Simulation summary

VSb3S8 in R-3m was studied in PBEsol+SOC, where its average DOS within approximately ±0.4 eV of the Fermi level equals 0.323 states/eV per atom, its largest on-site spin moment equals 1.247 μB and its largest orbital moment magnitude on any atom equals 0.018 μB.
In the lab, S (Fddd) shows a refractive index of 2.038 (native sulphur). rhombohedral S in R-3 was studied in GW (G0W0 from PBEsol), where its E_onset (α = 10 μm⁻¹) equals 4.667 eV, its reflectance at 589 nm equals 15.84 %, its RI at 589 nm equals 2.322, its extinction coefficient κ (λ = 589 nm) equals 0.000, its RI at 193 nm equals 2.307 and its extinction coefficient κ (λ = 193 nm) equals 1.458.